When V_O in amorphous In-Hf-O (In:Hf = 5:1 at. ratio) is calculated with r2SCAN meta-GGA (remark: a learned potential made the glass; probably too shallow; leaves out levels buried in the valence band; some of its traps are shallow in r2SCAN, and may ionise in a larger cell), the σ(occupied KS defect level) over sites, q = 0 is 0.36 eV.
We ran HSE06 (relaxed in HSE06) on an O vacancy holding one H in amorphous In-Ga-Sn-Zn oxide (In:Ga:Sn:Zn = 2:1:1:2) (remark: a learned potential made the glass; not checked against measurements; leaves out levels buried in the valence band; some of its traps are shallow in r2SCAN, and may ionise in a larger cell) and found that its σ(occupied KS defect level) over sites, q = -1 is 0.33 eV.